Calculations on hexagonal Ca3TiCAs2 in P-6m2 (at 1 GPa) with PBE (remark: not the ground state) yield a change in volume of -1.798 %.